First-principles data

Sb₄Te₃Se₃ (space group Pmc2₁)
functional: r2SCAN+rVV10
magnetic moment per atom: 0.0 Bohr magnetons per atom

La3SbSe6 (space group Cmc21), (110) surface
functional: the study of adsorption in HSE06 (starting from r2SCAN+rVV10's structures)
HSE06 adsorption energy of H: 0.79 eV